{"formula": "underdense amorphous InGaZnO4 of density 4.75 g/cm³", "case": "O atom (bonded to 1 In and 2 Ga; 3.30 Å from the defect) at an O vacancy holding one H (charge +1; as H on metal; the missing O was bonded to 2 In and 1 Ga; nearest metals Ga at 1.8 Å, In at 2.3 Å, In at 2.7 Å, Zn at 3.2 Å and In at 3.5 Å)", "xc": "r2SCAN meta-GGA", "remark": "such values missed their lab check; a learned potential made the glass", "NQCC C_Q for ¹⁷O [MHz]": 5.10, "asymmetry parameter of the nuclear quadrupole interaction": 0.49}
{"formula": "amorphous Ta2O5 with 4.7 OH per nm²", "case": "full inhibitor layer of butanethiol (bound by BuSH + OH* → C4H9S* + H2O), 1.27 nm² cell, 3.1 molecules per nm²", "xc": "optB88-vdW//r²SCAN+rVV10", "remark": "r2SCAN+rVV10 missed its lab check on layers' densities and losses; one patch of a glass that a learned potential made; the full layer is unfavourable at 200 °C and 100 Pa; the slab has a lower form", "average reaction energy per molecule [eV]": -0.18, "adsorption reaction energy of the weakest-bound molecule in the layer (negative = exothermic) [eV]": -0.31}
{"formula": "TiO2 (anatase, (101) surface, no adsorbates)", "case": "ordered monolayer of the carboxylic acid C7H6O2 (R-COOH → RCOO* + H*, R = phenyl, H* on a surface anion), molecules packed at 2.58 per nm², 1 to a cell", "xc": "optB88-vdW on rev-vdW-DF2 geometries", "remark": "this kind of calculation missed its lab check; such changes were mostly too negative", "change in work function after coating, taken as the vacuum-level step with band bending neglected [eV]": -1.48}
{"formula": "gas-phase reaction Si(CH3)3(NHSi(CH3)3) + HOSiH2OSiH2OH → Si(CH3)3(OSiH2OSiH2OH) + Si(CH3)3(NH2)", "case": "path: proton relay through the neighboring OH; second reactant: a molecular model of a pair of neighbouring silanols; surface modeled: silica", "xc": "ωB97M-V//ωB97X-D3(BJ)", "remark": "not checked against measurements; the direct proton transfer may be lower; part of the path wasn't followed, so the barrier may be higher", "activation enthalpy at 298 K relative to the separated reactants on the singlet surface [kJ/mol]": 58.2}
{"formula": "CH3CCH(ads) on PtSi(011) (b < a < c setting) with outermost Si layer", "xc": "RPBE//rev-vdW-DF2", "remark": "the same calculation in rev-vdW-DF2 missed its lab check on binding energies", "Gibbs free energy change on adsorption (harmonic) at 200 °C and 10 Pa [eV]": -0.38, "Gibbs free energy change on adsorption (harmonic) at 300 °C and 10 Pa [eV]": -0.11, "Gibbs free energy change on adsorption (harmonic) at 400 °C and 10 Pa [eV]": 0.15}
{"formula": "BPSG (Si28B6P4O75 model, Si:B:P = 14:3:2)", "case": "one CO molecule", "xc": "PBE0-D3(BJ) on r²SCAN+rVV10 geometries", "remark": "not checked against measurements; the glass is a bond-switching model", "solution energy at the most stable site (relative to the free gas, negative if bound, median of 5 cells) [eV]": -0.27}
{"formula": "5-layer stack of WSe2 in AbA CaC AbA BcB CbC stacking", "case": "stacking written from the bottom layer up, anion sites capitalized", "xc": "HSE06-D3(BJ) on r²SCAN+rVV10 geometries", "remark": "not checked against measurements", "out-of-plane potential difference (top minus bottom, in vacuum) [mV]": -46.7, "2D sheet polarization normal to the plane (positive toward the top) [pC/m]": -0.413}
{"formula": "nitrogen-on-oxygen substitutional defect in amorphous indium-gallium-zinc oxide (In:Ga:Zn molar ratio of 4:1:1)", "case": "at an O site with original In–O bond lengths of 2.07, 2.10 and 2.23 Å, E_F at the CBM, referenced to ½N2 and ½O2", "xc": "DD-PBE0", "remark": "a learned potential made the glass; not checked against measurements, and a related check on crystals missed; a single hole may be bound too weakly; one site in one model", "formation energy at charge 0 [eV]": 4.72}
{"formula": "elementary step CH3CHNHCH3* + * → CH3CNHCH3* + H* on Rh(111)", "xc": "harmonic transition-state theory on optB88-vdW//rev-vdW-DF2", "remark": "the same calculation in rev-vdW-DF2 missed its lab check on barriers", "decadic logarithm of the forward rate coefficient in s⁻¹ at 200 °C": 7.8, "decadic logarithm of the forward rate coefficient in s⁻¹ at 300 °C": 8.6, "decadic logarithm of the forward rate coefficient in s⁻¹ at 400 °C": 9.2, "log10 of the site-normalized backward rate constant in s⁻¹ at unit coverages, 300 °C": 6.8}
{"formula": "4H-SiC", "sg": "P63mc", "case": "interstitial H next to interstitial N, 4H polytype, charge 0, on the C site with 4 Si at 1.88 to 1.90 Å, atom: C with 1 H at 1.09 Å, 1 N at 1.41 Å and 2 Si at 1.81 Å, 1.1 Å from the defect", "xc": "HSE06 ΔSCF on r²SCAN geometries", "remark": "such values missed their lab check; it made C-H's shift too negative", "ΔE_B(C 1s) relative to the same site in the perfect lattice [eV]": 0.67, "C 1s BE shift referenced to the mean over C sites in the pristine host [eV]": 0.65}
{"formula": "wurtzite Al0.75Sc0.25N alloyed with La at 16.7% of the cation sites", "case": "(0001) film, equibiaxial strain +3%, one SQS realization, cell contents Al28Sc12La8N48", "xc": "DFT-LDA", "remark": "the same calculation in r2SCAN+rVV10 missed its lab check", "thickness coupling coefficient kt² [%]": 28.2}
{"formula": "Al (aluminum)", "sg": "Fm-3m, cubic", "case": "bound vacancy–nitrogen pair, relative to the vacancy-free host, N adjacent to 4 Al, NH3 as N source and H2 as by-product", "xc": "RPBE on rescaled r²SCAN geometries", "remark": "not checked against measurements; a site further from the vacancy may bind it more", "dissolution energy neglecting zero-point vibrations [eV]": 1.08, "impurity solution energy after r2SCAN zero-point correction [eV]": 0.68}
{"formula": "low quartz (silica)", "case": "Fe on the Si site, charge -1, spin 5/2, about C2 symmetry, nucleus: O with 2 Si at 1.60 to 1.62 Å, 4.34 Å from the atom with the most spin, mean of 2 alike", "xc": "HSE06 hybrid DFT", "¹⁷O HFC principal value A_ii (lowest in magnitude) [MHz]": -0.66, "intermediate-magnitude principal value of the ¹⁷O hyperfine tensor [MHz]": -0.70, "principal component of A(¹⁷O) with the largest absolute value [MHz]": -1.27, "core contribution to the ¹⁷O Fermi contact term [MHz]": 0.06}
{"formula": "amorphous phase of In-Ga-Zn-O with 2:2:1 cation stoichiometry", "case": "Ga atom (bonded to 4 O; 2.48 Å from the defect) at interstitial H (charge +1; as a hydroxyl; nearest metals Ga at 2.3 Å, Ga at 2.5 Å, Zn at 2.6 Å, In at 2.7 Å and Zn at 3.2 Å)", "xc": "LAK on r²SCAN geometries", "remark": "such values missed their lab check; a learned potential made the glass", "C_Q(⁷¹Ga) [MHz]": -20.1}
{"formula": "amorphous HfO2 with 6.7 OH per 100 Å² of surface", "case": "reaction HfCl4 → HfCl3* + Cl* at a full inhibitor layer of HCOOH (bound by HCOOH + OH* → CHO2* + H2O; 6.7 per nm²), less one molecule per cell,, at a gas pressure of 10 Pa, in a 1.19 nm² simulation cell", "xc": "transition-state theory on rev-vdW-DF2//r²SCAN+rVV10", "remark": "not checked against measurements; from a constrained structure, not a true saddle; one patch of a glass that a learned potential made; other bonds change too; the product can fall back, so it assumes a further step that takes 1 s; with estimated vibrations", "common logarithm of the net per-site reaction rate in s⁻¹ at 150 °C, competition from other reactions ignored": -3.2, "common logarithm of the net per-site reaction rate in s⁻¹ at 250 °C, competition from other reactions ignored": -3.0, "common logarithm of the net per-site reaction rate in s⁻¹ at 350 °C, competition from other reactions ignored": -4.0}
{"formula": "180° domain wall on the (11-20) plane in wurtzite Ga0.817Sc0.183N", "case": "armchair inversion domain boundary, single random configuration of 240 sites", "xc": "r²SCAN+rVV10", "a (single domain) [Å]": 3.241, "unit-cell edge c of a single domain [Å]": 5.198}
{"formula": "gas-phase reaction SbEt3 + NH3 → SbEt2(NH2) + C2H6", "xc": "CCSD(T)//PBE0-D3(BJ)", "remark": "not checked against measurements", "molar enthalpy of reaction, Δ_rH_m, at 298 K [kJ/mol]": -12.5}
{"formula": "an O vacancy near the interface of amorphous Al2O3 on amorphous InGaZnO4", "case": "0.4 Å into the amorphous Al2O3 from interface 2, at a site bonded to 2 Al + 2 In", "xc": "TASK", "remark": "one site in one model; one charge is only metastable; includes a wider rearrangement of the stack; not converged with the cell's size; an unsure charge correction; a lower structure may be missing; the same calculation in HSE06 missed its lab check", "defect level (+2/+1) above E_V of a-InGaZnO4 [eV]": 3.34, "defect level (+2/0) above E_V of a-InGaZnO4 [eV]": 2.58}
{"formula": "Cu_n cluster (n = 6) on Si(100)-(2×1) precovered with one OH + H pair per dimer, all OH on a single side of the dimer row", "case": "putative global minimum, unreacted with the surface", "xc": "rev-vdW-DF2", "remark": "the same calculation in r2SCAN+rVV10 missed its lab check; an atom lies within the surface; rests on an intact structure that is metastable against reacting with the surface", "energy per metal atom referenced to the bulk phase of the metal [eV]": 1.10, "cohesive energy per atom of the adsorbed cluster, including its bonding to the surface, vs. free atoms (positive = bound) [eV]": 2.50, "fragmentation energy, N → 4 + 2 atoms, both fragments adsorbed [eV]": 0.83, "fragmentation energy, N → 3 + 3 atoms, both fragments adsorbed [eV]": 1.44}
{"formula": "O-adsorbed Cu(110) (θ = 1.4 O/nm², initially adsorbate-free surface)", "case": "reaction H2O(g) → O(surface) + H2(g), cell area 0.72 nm²", "xc": "r²SCAN+rVV10", "remark": "this method missed its lab check", "integral reaction energy at this coverage, averaged from zero coverage [eV]": 0.64}
{"formula": "a shorted capacitor of polar (Pca21) HfO2 (111) between N-ended WN(0001) electrodes", "case": "6 cation planes thick, NiAs-type WN strained to fit the film, abrupt single-domain model, polarization counted from cubic fluorite", "xc": "LDA on r²SCAN+rVV10 geometries", "remark": "the same calculation in HSE06 missed its lab check; the electrode is strained by up to 5.0%; an electrode reconstructed", "electron barrier height for polarization directed away from the interface [eV]": 1.68, "electron SBH at the interface on the head side of the polarization vector [eV]": 2.50, "p-type SBH (polarization away from the interface) [eV]": 2.60, "hole barrier height for polarization directed toward the interface [eV]": 1.78}
{"formula": "amorphous phase of In-Ga-Zn-O with 3:1:1 cation stoichiometry", "case": "O atom (neighbours Zn at 2.03 Å (which has 4 O), Ga at 2.14 Å (4 O), In at 2.20 Å (4 O), In at 2.26 Å (6 O); 2.7 Å from the defect) at an O vacancy (charge +1; the missing O was bonded to 2 In and 1 Ga; nearest metals Ga at 1.8 Å, In at 2.0 Å, In at 2.9 Å, In at 3.3 Å and Zn at 3.3 Å)", "xc": "LAK on r²SCAN geometries", "remark": "a learned potential made the glass; this form is never the stable one in HSE06", "s contribution to the local spin moment in the PAW sphere [electrons]": 0.018, "α minus β p-electron population in the atom's PAW sphere [electrons]": 0.109}
{"formula": "Mo3NiB3", "sg": "Cmcm", "case": "r2SCAN structure, axes a < b < c", "xc": "r²SCAN + Boltzmann transport with a constant mean free path", "remark": "this method missed its lab check", "low-field ordinary Hall constant at 295 K for a field applied along the a direction (positive if hole-like) [×10⁻¹⁰ m³/C]": -2.80, "ordinary R_H (B ∥ b, B → 0, 295 K) [×10⁻¹⁰ m³/C]": -0.800, "initial slope dρ_H/dB of the ordinary Hall resistivity at 295 K for B ∥ c (negative if electron-like) [×10⁻¹⁰ m³/C]": -3.48, "low-field ordinary Hall constant at 295 K, averaged over field directions (positive if hole-like) [×10⁻¹⁰ m³/C]": -2.36}
{"formula": "LaAuSb2", "sg": "P4/nmm", "case": "r2SCAN structure", "xc": "LAK", "remark": "without dispersion, so weakly bound layers or chains may lie too far apart", "a-axis ρ₀λ figure of merit in the constant-mean-free-path approximation [×10⁻¹⁶ Ω m²]": 18.1, "(ρ₀λ)_c, constant mean free path [×10⁻¹⁶ Ω m²]": 169, "ρλ product (constant mean free path, from the direction-averaged conductivity) [×10⁻¹⁶ Ω m²]": 25.7}